Calculated properties

DFT (LDA) gives a parallel BN bilayer along the Ab Bc → Ab Ca sliding path (out-of-plane pressure of 1 GPa, stacking labeled bottom to top, anions in uppercase) (remark: the same calculation in r2SCAN+rVV10 missed its lab check) a domain wall (DW) width (shear type, Frenkel-Kontorova estimate) of 5.65 nm. rev-vdW-DF2 predicts that an α-In2Se3 bilayer whose upper layer (4-fold side up) shifts laterally from BaCcB to CbAaC over an AbBcA lower layer (4-fold side down) (biaxial strain of +2%, stacking sequence read from the bottom up, capital letters denote anions) (remark: the same calculation in r2SCAN+rVV10 missed its lab check; sensitive to the choice of valence shells) has a domain wall (DW) width (shear type, Frenkel-Kontorova estimate) of 2.93 nm.